Within r²SCAN with spin-orbit coupling, BaMgPb [P4/nmm] is found to have a band gap calculated with r2SCAN including spin-orbit coupling of 0.00 eV.
Ca2InN [Cmcm, orthorhombic] was studied in r²SCAN with spin-orbit coupling, where its band gap calculated with r2SCAN including spin-orbit coupling equals 0.00 eV and its non-trivial energy gap calculated with r2SCAN equals 0.00 eV.
Li2AuBi [F-43m, cubic] was studied in r²SCAN with spin-orbit coupling, where its band gap calculated with r2SCAN including spin-orbit coupling equals 0.00 eV and its non-trivial energy gap calculated with r2SCAN equals 0.00 eV.
Sr2ZnSb2 [P-6m2, hexagonal] was studied in r²SCAN with spin-orbit coupling, where its band gap calculated with r2SCAN including spin-orbit coupling equals 0.00 eV and its non-trivial energy gap calculated with r2SCAN equals 0.00 eV.
BaAuP [P63/mmc, hexagonal] was studied in r²SCAN with spin-orbit coupling, where its band gap calculated with r2SCAN including spin-orbit coupling equals 0.00 eV and its non-trivial energy gap calculated with r2SCAN equals 0.00 eV.
NaMnBi [P4/nmm, tetragonal] (spins: c) was studied in r²SCAN with spin-orbit coupling, where its band gap calculated with r2SCAN including spin-orbit coupling equals 0.48 eV.
Within r²SCAN with spin-orbit coupling, RaPoO3 [P21/c, monoclinic] is found to have a band gap calculated with r2SCAN including spin-orbit coupling of 0.28 eV.
PbAsTe [P-3m1, trigonal] was studied in r²SCAN with spin-orbit coupling, where its band gap calculated with r2SCAN including spin-orbit coupling equals 0.00 eV and its non-trivial energy gap calculated with r2SCAN equals 0.00 eV.
Within r²SCAN with spin-orbit coupling, BaTl2 [P63/mmc, hexagonal] is found to have a band gap calculated with r2SCAN including spin-orbit coupling of 0.00 eV and a non-trivial energy gap calculated with r2SCAN of 0.00 eV.
Within r²SCAN with spin-orbit coupling, Ag2Se [P63/mmc] is found to have a band gap calculated with r2SCAN including spin-orbit coupling of 0.00 eV and a non-trivial energy gap calculated with r2SCAN of 0.00 eV.
BaThN2 [P63/mmc, hexagonal] was studied in r²SCAN with spin-orbit coupling, where its band gap calculated with r2SCAN including spin-orbit coupling equals 0.61 eV and its non-trivial energy gap calculated with r2SCAN equals 0.00 eV.
Within r²SCAN with spin-orbit coupling, WSI4 [I4, tetragonal] is found to have a band gap calculated with r2SCAN including spin-orbit coupling of 0.60 eV and a non-trivial energy gap calculated with r2SCAN of 0.00 eV.
KAuPo [I41md] was studied in r²SCAN with spin-orbit coupling, where its band gap calculated with r2SCAN including spin-orbit coupling equals 0.00 eV.
Within r²SCAN with spin-orbit coupling, Na4PbSb2 [R-3m, rhombohedral] is found to have a band gap calculated with r2SCAN including spin-orbit coupling of 0.39 eV and a non-trivial energy gap calculated with r2SCAN of 0.00 eV.
Within r²SCAN with spin-orbit coupling, LiGaSn [P-6m2, hexagonal] is found to have a band gap calculated with r2SCAN including spin-orbit coupling of 0.00 eV and a non-trivial energy gap calculated with r2SCAN of 0.00 eV.
Na4HgP2 [R-3m, rhombohedral] was studied in r²SCAN with spin-orbit coupling, where its band gap calculated with r2SCAN including spin-orbit coupling equals 1.16 eV and its non-trivial energy gap calculated with r2SCAN equals 0.00 eV.
Within r²SCAN with spin-orbit coupling, Na5Bi2H [C2/m, monoclinic] is found to have a band gap calculated with r2SCAN including spin-orbit coupling of 0.13 eV and a non-trivial energy gap calculated with r2SCAN of 0.13 eV.
Within r²SCAN with spin-orbit coupling, HgZnPo2 [I-42d] is found to have a band gap calculated with r2SCAN including spin-orbit coupling of 0.00 eV and a non-trivial energy gap calculated with r2SCAN of 0.00 eV.
Within r²SCAN with spin-orbit coupling, TlSbTe2 [R-3m] is found to have a band gap calculated with r2SCAN including spin-orbit coupling of 0.05 eV and a non-trivial energy gap calculated with r2SCAN of 0.00 eV.
Bi2As [P-3m1, trigonal] was studied in r²SCAN with spin-orbit coupling, where its band gap calculated with r2SCAN including spin-orbit coupling equals 0.00 eV and its non-trivial energy gap calculated with r2SCAN equals 0.00 eV.
Within r²SCAN with spin-orbit coupling, PbP [R3m, rhombohedral] is found to have a band gap calculated with r2SCAN including spin-orbit coupling of 0.33 eV and a non-trivial energy gap calculated with r2SCAN of 0.00 eV.
Within r²SCAN with spin-orbit coupling, CsNa2Bi [Pmmn, orthorhombic] is found to have a band gap calculated with r2SCAN including spin-orbit coupling of 0.14 eV.
BiMgI2 [R-3m, rhombohedral] was studied in r²SCAN with spin-orbit coupling, where its band gap calculated with r2SCAN including spin-orbit coupling equals 0.32 eV.
Within r²SCAN with spin-orbit coupling, BaGaSnH [P3m1, trigonal] is found to have a band gap calculated with r2SCAN including spin-orbit coupling of 0.49 eV and a non-trivial energy gap calculated with r2SCAN of 0.00 eV.
NaLiAgBi [Pbam] was studied in r²SCAN with spin-orbit coupling, where its band gap calculated with r2SCAN including spin-orbit coupling equals 0.00 eV.
Sr2TlN [Cmcm, orthorhombic] was studied in r²SCAN with spin-orbit coupling, where its band gap calculated with r2SCAN including spin-orbit coupling equals 0.00 eV and its non-trivial energy gap calculated with r2SCAN equals 0.00 eV.
ThCuSnSb [P4/nmm, tetragonal] was studied in r²SCAN with spin-orbit coupling, where its band gap calculated with r2SCAN including spin-orbit coupling equals 0.00 eV.
Within r²SCAN with spin-orbit coupling, ZnSnSb2 [I-42d] is found to have a band gap calculated with r2SCAN including spin-orbit coupling of 0.04 eV and a non-trivial energy gap calculated with r2SCAN of 0.00 eV.
AgAsSe [P-3m1, trigonal] was studied in r²SCAN with spin-orbit coupling, where its band gap calculated with r2SCAN including spin-orbit coupling equals 0.00 eV and its non-trivial energy gap calculated with r2SCAN equals 0.00 eV.
BaSn2S2 [P-3m1, trigonal] was studied in r²SCAN with spin-orbit coupling, where its band gap calculated with r2SCAN including spin-orbit coupling equals 0.00 eV and its non-trivial energy gap calculated with r2SCAN equals 0.00 eV.
BaPb2Sb2 [R3m, rhombohedral] was studied in r²SCAN with spin-orbit coupling, where its band gap calculated with r2SCAN including spin-orbit coupling equals 0.04 eV and its non-trivial energy gap calculated with r2SCAN equals 0.00 eV.